First-principles data

H–Si(110) (one Si–H bond per surface Si), band of the symmetric Hf-Cl stretch of Cl bonded to Hf (one mode per cell) at the reacting site after the step Si-H* + HfCl4 → Si-HfCl3* + HCl, in-plane cell area of 1.3 nm²; rev-vdW-DF2 (remark: the product may have lower forms); mean length of the stretching bonds 2.312 Å